formula, symmetry, case, method, remark, result
Si–N bond cleavage by aqueous H2PO4⁻ in the silicon nitride cluster model Si(NH2)2(OH)-NHSiH3, -, "with 3 extra explicit water molecules and 1 M etchant, via an associative route", ωB97M-V/SMD//B3LYP-D4, this method missed its lab check; the vibrations don't confirm a saddle, "relative electronic energy of TS3 (Si-N scission, separated reactants set to zero) -67.5 kJ mol⁻¹"
HCOOH adsorbed on Mo(110) precovered with 5.3 Cl per nm², -, 1.12 nm² cell, rev-vdW-DF2, "this method missed its lab check on clean surfaces; the layer rearranges into a higher form than its reference, and a lower one may exist", "Ead (negative = bound) -1.03 eV; E_ads − E_ads(clean surface), positive if weaker 0.67 eV"
the reaction Ru(EtCp)(dmpd)* → Ru(cyclo[C(CHCH3)CHCHCHCH])(dmpd)* + H* on Ru(0001) precovered with 1.3 dmpd per nm², -, "1.59 nm² cell, dmpd: 2,4-dimethylpentadienyl", rev-vdW-DF2, -, "transition-state C–H bond length for the bond being broken 1.42 angstrom; ν_imag of the transition state (magnitude, slab frozen) 791 cm^-1; net adsorbate charge at the transition state from Bader analysis -0.23 e; ZPE difference between transition state and initial state -0.18 eV"
amorphous InGaZnO4, -, "In atom (bonded to 6 O; 3.91 Å from the defect) at interstitial H (charge +1; as a hydroxyl; nearest metals Zn at 2.4 Å, Zn at 2.5 Å, Zn at 2.6 Å, In at 2.7 Å and Zn at 2.9 Å)", HSE06 on r2SCAN geometries, "such values missed their lab check, which had only other elements; a learned potential made the glass; includes a lasting rearrangement of the glass", ¹¹⁵In quadrupolar coupling constant C_Q -179 MHz
an extra K atom in amorphous Ga2O3, -, "charge +1, mean over cells' lowest sites", r2SCAN meta-GGA, this method missed its lab check; a learned potential made the glass, nearest-neighbour distance from K 2.54 angstrom
diamond cubic Si, Fd-3m, "Ge on Si's site next to interstitial C, charge -1, spin 1/2, about Cs symmetry, nucleus: Si with 4 Si at 2.37 to 2.44 Å, 3.37 Å from the atom with the most spin", HSE06 hybrid DFT, the isotropic part lacks core polarization, A_iso(²⁹Si) -56.4 MHz; A_dip(²⁹Si) (A∥ = A_iso + 2A_dip) 2.37 MHz
beta-Si3N4, -, "Mg on the Si site paired with a vacancy on the N sublattice, minimum-energy configuration at every charge state", HSE06 hybrid DFT, the supercell may bias an open shell's anisotropy; not checked against measurements, "strain derivative of the defect formation energy, dE_f/dε, for biaxial tension in the (001) plane, q = -2, EF at the VBM -163 meV/%; rate of change of the formation energy with uniaxial-stress tensile strain along [100], q = -2, Fermi energy at the valence band edge, lowest value over orientations -129 meV/%; upper limit over orientations of the formation energy vs. tensile strain slope, uniaxial stress along [100], charge -2, Fermi energy at the valence band edge 12 meV/%"
non-crystalline In–Ga–Zn oxide with [In]:[Ga]:[Zn] = 1:4:1, -, "Zn atom (neighbours O at 1.91, 1.98, 1.99 and 2.00 Å; nearest metal In at 2.99 Å; 2.2 Å from the defect) at an O vacancy (charge +1; the missing O was bonded to 2 Ga and 1 Zn; nearest metals Ga at 1.8 Å, Ga at 1.9 Å, Zn at 2.2 Å, Zn at 3.6 Å and Zn at 3.7 Å)", r2SCAN meta-GGA, not checked against measurements; a learned potential made the glass; the isotropic part lacks core polarization; this form is never the stable one in HSE06, isotropic ⁶⁷Zn hyperfine coupling constant -6.5 MHz; principal ⁶⁷Zn HFCC (smallest in magnitude) -5.3 MHz; ⁶⁷Zn hyperfine principal value (intermediate in magnitude) -5.6 MHz; ⁶⁷Zn hyperfine tensor eigenvalue of greatest magnitude -8.6 MHz
monoclinic HfO2, -, "W on the Hf site paired with H in an interstitial position, minimum-energy configuration at every charge state", DD-r2SCAN, not checked against measurements, (+/0) CTL above the VBM 3.97 eV; pressure coefficient of the energy separation from the VBM up to the (+1/0) level -6 meV/GPa; ∂(E_CBM − ε(+1/0))/∂P 14 meV/GPa
B2 RhAl, -, "single-crystalline, specularity parameter p = 0, average over crystal orientations", PBEsol + a Boltzmann size-effect model, not checked against measurements; its bulk resistivity comes from a calculation that missed its lab check, "film resistivity ρ at t = 5 nm, T = 295 K 19.5 micro-ohm cm; film resistivity ρ at t = 10 nm, T = 295 K 12.8 micro-ohm cm; film resistivity ρ at t = 20 nm, T = 295 K 8.97 micro-ohm cm; film resistivity ρ at t = 50 nm, T = 295 K 6.28 micro-ohm cm"
anatase polymorph of TiO2 with 2 O-site vacancies and substitution of 4 Ti by La per 8 formula units, -, "most stable configuration found, cell and ions fully relaxed, P21/c symmetry, ideal anatase axes (a ≤ b)", DFT (PBEsol), the same calculation in PBEsol on the r2SCAN+rVV10 structure missed its lab check; the anatase cell is probably only metastable; the anatase cell is partly reconstructed, high-frequency dielectric constant along a 4.28; optical dielectric constant along the b axis 4.12; high-frequency dielectric constant along c 4.31
hydroxylated (-111) surface of monoclinic ZrO2 with 4.5 bridging OH groups per nm², -, "F atom (bonded to C; one of 6 alike) of intact adsorbed hexafluoroacetylacetone (enol), at a coverage of 0.75/nm²", r2SCAN ΔSCF on r2SCAN+rVV10 geometries, "not checked against measurements; at best metastable, as a reacted form is lower; a bond of the surface opens", "ΔBE(F 1s) relative to F in gas-phase hfacH with F–C bond length 1.34 Å -1.70 eV; initial-state part of the F 1s shift (relative to F bonded to C in gaseous Hhfac, 1.34 Å from its heavy neighbour) -0.78 eV; final-state (screening) part of the F 1s shift (relative to F bonded to C in gaseous Hhfac, 1.34 Å from its heavy neighbour) -0.92 eV"
near-interface oxygen vacancy in a-Al2O3/a-InGaZnO4, -, "within a-Al2O3, 2.0 Å beyond interface 2, first shell of 2 Al", HISS, one site in one model; one charge is only metastable; the same calculation in HSE06 missed its lab check, +1/0 trap level above the valence band edge of amorphous InGaZnO4 3.57 eV
O interstitial near the amorphous Al2O3/amorphous InGa3Zn2O8 interface, -, "2.9 Å deep in the amorphous Al2O3 measured from interface #2, number of bonds: 2 to O for charge +2 e, 3 to Al for charge -2 e", HSE06 hybrid DFT, one site in one model; the glass itself may hold the carrier; this method missed its lab check; includes rebonding, ΔQ (0/-2) 8.9 amu^½ Å
Σ59 (7-13)[11-2] symmetric tilt grain boundary in fluorite NiSi2, -, -, r2SCAN meta-GGA, not checked against measurements, grain boundary energy 1.081 J/m^2; area-normalised excess volume 0.38 angstrom
alpha-Al2O3, R-3c, "vacancy of O next to a vacancy of O, charge -1, spin 1/2, about Ci symmetry, nucleus: Al with 5 O at 1.88 to 2.01 Å, 2.82 Å from the atom with the most spin, mean of 2 alike", PBEsol on HSE06 geometries, the isotropic part lacks core polarization, a_iso(²⁷Al) 420 MHz; ²⁷Al anisotropic hyperfine constant b (A∥ = a + 2b) 11.6 MHz
β-Ga2O3, C2/m, "interstitial H next to interstitial O, charge -1, C1 but nearly Cs symmetry, local vibrational mode: the 4th highest of 5", r2SCAN meta-GGA, -, E_kin(atom)/E_kin(mode) for O at 2.28 Å from the defect O (larger ratio of 2 such atoms) 0.42; fractional contribution to the mode kinetic energy from the lesser contributor of 2 oxygen atoms 2.28 Å from the defect's oxygen 0.31; proportion of the vibrational mode's kinetic energy localised on the oxygen of the defect 0.15
a 3-atom Mo cluster on α-cristobalite SiO2(101) with 4.9 F per nm², -, lowest heaped or upright form, r2SCAN+rVV10, -, "r_min(Mo-Mo) within the cluster 2.12 angstrom; shortest bond length to surface F 2.67 angstrom; net atomic charge summed over the cluster, Bader method 0.18 e; net spin magnetization of the cluster by Hirshfeld partitioning 2.0 Bohr magnetons; adhesion energy from a single-point free-cluster reference at the supported geometry (positive if bound) 0.57 eV"
reaction TiI4* + SiH3* → TiI3* + SiH3I* on the Si/Ti-terminated Ti5Si3(0001) surface, -, -, harmonic transition-state theory on r2SCAN+rVV10//rev-vdW-DF2, "the same calculation in rev-vdW-DF2 missed its lab check on barriers; run without spin, with rev-vdW-DF2's change with spin added; the program warned about an electronic state; an adsorbate has partly split", log10 of the reverse reaction rate per site in s⁻¹ at unit coverages and 300 °C -4.5
reaction Ti(CH3CH(CH3)O)2* + H* → Ti(CH3CH(CH3)O)* + CH3CH(CH3)OH* on Si-terminated C54-TiSi2(111), -, -, rev-vdW-DF2, "the saddle is only one stage's, and another may be higher; DFT didn't follow the whole path", "transition-state Ti–O bond length for the bond being broken 1.96 angstrom; oxygen-hydrogen distance in the activated complex (bond being formed) 1.32 angstrom; ν_imag of the transition state (magnitude, slab frozen) 1384 cm^-1; net adsorbate charge at the transition state from Bader analysis 0.67 e; ZPE difference between transition state and initial state -0.07 eV"
hydroxylated (0001) face of La2O3 in the hexagonal phase with an areal density of 10.0 OH per nm², -, "band of the O-H stretch of OH bonded to two La (mixed with the O-H stretch of OH bonded to three La; one mode per cell), lateral cell size 1.2 nm²", rev-vdW-DF2, not checked against measurements; one of several forms of this termination, infrared intensity per cell for polarization perpendicular to the surface 0.7 km/mol
"bare, unpassivated (10-10) AlN", -, "surface Al atom (bonded to 3 N, and to O of the adsorbate; 0.1 Å above the adsorbate-free surface's top heavy atom) beside reacted EtOH (split into C2H5O (on Al) and H (on N)), at a coverage of 1.08/nm²", HSE06 ΔSCF on r2SCAN+rVV10 geometries, "its lab check passed, but had no case like this; other products may be lower", EB(Al 2p3/2) − EB(substrate Al 2p3/2) 0.39 eV
"acetic acid adsorbed on hydroxylated anatase TiO2(001), with 4.7 terminal OH per nm²", -, "coverage 0.78 × 10¹⁴ cm⁻², molecular state", RPA@PBEsol//r2SCAN+rVV10, not checked against measurements; the real surface's reconstruction is left out, "energy of adsorption, negative when adsorption is favorable -0.65 eV"
gas-phase dissociation CF3CH2CF3⁺ → CF3CH2⁺ (rearranged) + CF3, -, "parent molecule: 1,1,1,3,3,3-hexafluoropropane", ωB97M-V//ωB97X-D3(BJ), not checked against measurements, D(0 K) 0.49 eV
gas-phase reaction Mo(cyclo[CH2CHCHCHCHCHCH])(CO)2 + B(OH)(OSiH3)2 → MoH(cyclo[CH2CHCHCHCHCHCH])(OB(OSiH3)2)(CO)2, -, second reactant: a molecular model of boron's hydroxyl; surface modeled: silica, transition-state theory with Eckart tunneling on PW6B95-D3(BJ)//ωB97X-D3(BJ), not checked against measurements, log10 of the bimolecular rate constant in cm³/(molecule·s) at 100 °C (high-pressure limit) -17.5; log10 of the bimolecular rate constant in cm³/(molecule·s) at 200 °C (high-pressure limit) -17.3; log10 of the bimolecular rate constant in cm³/(molecule·s) at 300 °C (high-pressure limit) -17.1; log10 of the bimolecular rate constant in cm³/(molecule·s) at 400 °C (high-pressure limit) -16.9
Ta(NH)Br3* → Ta(HBr)NBr2* on the N-terminated ε-TaN(10-11) surface, -, -, r2SCAN+rVV10//rev-vdW-DF2, "the same calculation in rev-vdW-DF2 missed its lab check; only an estimate, as no saddle converged", activation energy (Ea) relative to the adsorbed reactant state 2.27 eV
the reaction COOH* → CO2* + H* on Si-terminated hexagonal MoSi2(10-11), -, -, rev-vdW-DF2, -, "transition-state O–H bond length for the bond being broken 1.41 angstrom; ν_imag of the transition state (magnitude, slab frozen) 1150 cm^-1; net adsorbate charge at the transition state from Bader analysis -1.29 e; ZPE difference between transition state and initial state -0.21 eV"
two-atom system of uncharged Ni and Ba in free space, -, "lowest electronic state found, head-on collision, vs. center-of-mass energy", scalar-relativistic Hartree-Fock, not checked against measurements, distance of closest approach at 10 eV 1.691 angstrom; distance of closest approach at 30 eV 1.373 angstrom; distance of closest approach at 100 eV 1.094 angstrom; distance of closest approach at 300 eV 0.870 angstrom; distance of closest approach at 1000 eV 0.637 angstrom; distance of closest approach at 3000 eV 0.456 angstrom
gas-phase dissociative electron attachment e⁻ + W(CO)5(NCMe) → W(CO)5⁻ + MeCN, -, NCMe: acetonitrile, B2GP-PLYP-D3(BJ)//ωB97X-D3(BJ), not checked against measurements, thermochemical threshold at 0 K -0.51 eV
Si-Sn bond breaking by HF2⁻(aq) in SiGeSn modeled as a SiF3-SnH3 cluster, -, "with 3 extra explicit water molecules and 1 M etchant, via an associative route", PBE0-D3(BJ)/SMD//B3LYP-D4, "this method missed its lab check; no saddle was found, so a constrained structure stands in for it", Gibbs free energy change at 25 °C from the separated reactants to transition state 1 (Si-F bond-forming step) 28.0 kJ mol⁻¹
PtAl2, No. 225, "N at a vacancy trap on the Pt sublattice, vacancy creation plus N insertion beside 4 Al, NH3 dissociating to supply N and give off H2, removed Pt at the pure element's chemical potential", RPBE on rescaled r2SCAN geometries, not checked against measurements, dissolution energy neglecting zero-point vibrations 3.50 eV; solution energy with zero-point vibrational energy (ZPVE) evaluated at the r2SCAN level 3.08 eV
InP, No. 216, under hydrostatic tension, r2SCAN meta-GGA, -, shortest In–P bond length at peak stress among bonds present in the unstrained crystal 2.92 angstrom; maximum In–P bond length at peak stress (bonds as defined in the unstrained crystal) 2.92 angstrom